Calculated properties

1. Na3AgGe (Cmcm): DFT-r2SCAN energy of formation -0.1 eV/atom
2. orthorhombic AgScSe₂ (P2₁2₁2₁, orthorhombic): DFT-r2SCAN energy of formation -1.3 eV/atom